Calculated properties

a-HfO<sub>2</sub> with a surface OH coverage of 6.7 per nm², reaction O-H* + HfCp2Cl2 → O-Hf(C5H5)2Cl* + HCl (HfCp2Cl2 = dichlorobis(cyclopentadienyl)hafnium) at a full inhibitor layer of (dimethylamino)trimethylsilane (bound by SiMe3(NMe2) + H* → SiC3H9* + C2H7N; 2.5 per nm²), surface cell area 1.19 nm², p = 10 Pa; transition-state theory on ωB97M-V//r²SCAN+rVV10 (remark: not checked against measurements; one patch of a glass that a learned potential made; with estimated vibrations); log10 of the net rate per site in s⁻¹, ignoring competing reactions (150 °C) -17.8; log10 of the net rate per site in s⁻¹, ignoring competing reactions (250 °C) -14.1; log10 of the net rate per site in s⁻¹, ignoring competing reactions (350 °C) -11.7
amorphous Al2O3 with 7.2 OH per nm², reaction O-H* + MoOF4 → O-MoOF3* + HF at a full inhibitor layer of aniline (bound by aniline + OH* → C6H6N* + H2O; 4.5 per nm²), less one molecule per cell,, 1.11 nm² cell, gas at 10 Pa; transition-state theory on HSE06-D3(BJ)//r²SCAN+rVV10 (remark: not checked against measurements; a higher saddle may lie on the way; its electronic state is in doubt; one patch of a glass that a learned potential made; other bonds change too; the slab has a lower form; with estimated vibrations); log10 of the net rate per site in s⁻¹, ignoring competing reactions (250 °C) -6.8; log10 of the net rate per site in s⁻¹, ignoring competing reactions (400 °C) -5.5; log10 of the net rate per site in s⁻¹, ignoring competing reactions (550 °C) -4.7
clean W(110) surface, reaction [S]* + Ru(tmm)(CO)3 → [S]Ru(tmm)(CO)2* + CO (Ru(tmm)(CO)3 = tricarbonyl(trimethylenemethane)ruthenium) at a full inhibitor layer of butanethiol (bound by BuSH → C4H9* + S* + ½ H2; 2.7 per nm²), surface cell area 1.48 nm², p = 10 Pa; transition-state theory on rev-vdW-DF2//r²SCAN+rVV10 (remark: not checked against measurements; from a constrained structure, not a true saddle; with estimated vibrations); log10 of the net rate per site in s⁻¹, ignoring competing reactions (150 °C) -10.2; log10 of the net rate per site in s⁻¹, ignoring competing reactions (250 °C) -8.7; log10 of the net rate per site in s⁻¹, ignoring competing reactions (350 °C) -7.8
amorphous SiO2 with 4.1 OH per nm², reaction O-H* + MoO2Cl2 → O-MoO2Cl* + HCl at a full inhibitor layer of butylphosphonic acid (bound by BuPO3H2 + OH* → PC4H10O3* + H2O; 3.4 per nm²), 1.45 nm² cell, gas at 10 Pa; transition-state theory on r²SCAN+rVV10 (remark: not checked against measurements; an unconfirmed saddle; one patch of a glass that a learned potential made; the separated products may be too high; the slab has a lower form; with estimated vibrations); log10 of the net rate per site in s⁻¹, ignoring competing reactions (250 °C) -12.5; log10 of the net rate per site in s⁻¹, ignoring competing reactions (400 °C) -9.8; log10 of the net rate per site in s⁻¹, ignoring competing reactions (550 °C) -8.0
NH<sub>2</sub>/NH-terminated amorphous Si<sub>3</sub>N<sub>4</sub> (4.3 NH<sub>2</sub>/nm², 4.3 NH/nm²), reaction N-H* + RuCpEt(CO)2 → N-RuEt(CO)2* + CpH (RuCpEt(CO)2 = dicarbonyl(cyclopentadienyl)(ethyl)ruthenium) at a full inhibitor layer of acetic acid (bound by AcOH + NH2* → C2H3O2* + NH3; 4.3 per nm²), surface cell area 1.16 nm², p = 10 Pa; transition-state theory on HSE06-D3(BJ)//r²SCAN+rVV10 (remark: not checked against measurements; its edge-sharing tetrahedra may be unusually reactive; one patch of a glass that a learned potential made; the slab has a lower form; with estimated vibrations); log10 of the net rate per site in s⁻¹, ignoring competing reactions (150 °C) -26.7; log10 of the net rate per site in s⁻¹, ignoring competing reactions (250 °C) -21.9; log10 of the net rate per site in s⁻¹, ignoring competing reactions (350 °C) -18.7
clean Cu(111) surface, reaction HfCp(NMe2)3 → C11H22HfN3* + H* (by C-H scission; HfCp(NMe2)3 = (cyclopentadienyl)tris(dimethylamido)hafnium) at a full inhibitor layer of hexafluoroacetylacetone (enol) (bound by Hhfac → C5HO2F6* + ½ H2; 2.7 per nm²), less one molecule per cell,, surface cell area 1.48 nm², p = 10 Pa; transition-state theory on optB88-vdW//r²SCAN+rVV10 (remark: not checked against measurements; a product has no bond to the surface, and might desorb; an unconfirmed saddle; assumes that the H is carried off; the inhibitors move aside, over an unknown barrier; with estimated vibrations); log10 of the net rate per site in s⁻¹, ignoring competing reactions (150 °C) 4.1; log10 of the net rate per site in s⁻¹, ignoring competing reactions (250 °C) 4.1; log10 of the net rate per site in s⁻¹, ignoring competing reactions (350 °C) 3.9
clean Ru(0001) surface, reaction [C4H9S]* + HfCp2Cl2 → Cl* + [C4H9S]Hf(C5H5)2Cl (HfCp2Cl2 = dichlorobis(cyclopentadienyl)hafnium) at a full inhibitor layer of butanethiol (bound by BuSH → C4H9S* + ½ H2; 5.7 per nm²), surface cell area 1.57 nm², p = 10 Pa; transition-state theory on rev-vdW-DF2//r²SCAN+rVV10 (remark: not checked against measurements; from a constrained structure, not a true saddle; the final products' energy is unknown; with estimated vibrations); log10 of the net rate per site in s⁻¹, ignoring competing reactions (150 °C) -90.5; log10 of the net rate per site in s⁻¹, ignoring competing reactions (250 °C) -73.7; log10 of the net rate per site in s⁻¹, ignoring competing reactions (350 °C) -62.2
bare TiN(100), reaction [CHO2]* + MoO2Cl2 → Cl* + [CHO2]MoO2Cl* at a full inhibitor layer of HCOOH (bound by HCOOH → CHO2* + ½ H2; 5.6 per nm²), 1.78 nm² cell, gas at 10 Pa; transition-state theory on rev-vdW-DF2//r²SCAN+rVV10 (remark: not checked against measurements; from a constrained structure, not a true saddle; in the adsorbed product the ligand only bridges to the surface; the constraint may raise the top; the product can fall back, so it assumes a further step that takes 1 s; with estimated vibrations); log10 of the net rate per site in s⁻¹, ignoring competing reactions (250 °C) -14.7; log10 of the net rate per site in s⁻¹, ignoring competing reactions (400 °C) -14.6; log10 of the net rate per site in s⁻¹, ignoring competing reactions (550 °C) -14.5
clean Mo(110) surface, reaction EtOH → OEt* + H* (by O-H scission; EtOH = ethanol), surface cell area 1.12 nm², p = 10 Pa; transition-state theory on r²SCAN+rVV10 (remark: this method missed its lab check on sticking probabilities); log10 of the net rate per site in s⁻¹, ignoring competing reactions (150 °C) 4.6; log10 of the net rate per site in s⁻¹, ignoring competing reactions (250 °C) 4.5; log10 of the net rate per site in s⁻¹, ignoring competing reactions (350 °C) 4.5; log10 of the net rate per site in s⁻¹, ignoring competing reactions (450 °C) 4.5